Task: estimate the r2SCAN+rVV10 result for a 5-atom Rh cluster on Cu(100) (lowest heaped or upright form).
Answer: minimum intra-cluster Rh-Rh bond length 2.54 Å, shortest distance to a surface Cu atom 2.50 Å, Q_Bader of the cluster -0.54 e, net Hirshfeld spin moment of the cluster 5.7 μ_B and adhesion energy relative to the free cluster frozen in its supported geometry (positive = bound) 10.77 eV

Task: estimate the r2SCAN+rVV10 result for a 6-atom Rh cluster on TiN(111), with a full layer of NH in the places of the next N (lowest flat-lying form) (remark: a lower flat form between the capping groups may have been missed; an idealized termination).
Answer: minimum intra-cluster Rh-Rh bond length 2.29 Å, shortest distance to a surface H atom 2.01 Å, Q_Bader of the cluster -0.36 e, net Hirshfeld spin moment of the cluster 7.4 μ_B and adhesion energy relative to the free cluster frozen in its supported geometry (positive = bound) 2.30 eV

Task: estimate the GGA-PBEsol result for Rh4 cluster on Rh(111) (lowest-energy non-flat-lying structure).
Answer: minimum intra-cluster Rh-Rh bond length 2.42 Å, shortest distance to a surface Rh atom 2.51 Å, Q_Bader of the cluster 0.07 e, net Hirshfeld spin moment of the cluster 0.0 μ_B and adhesion energy relative to the free cluster frozen in its supported geometry (positive = bound) 9.55 eV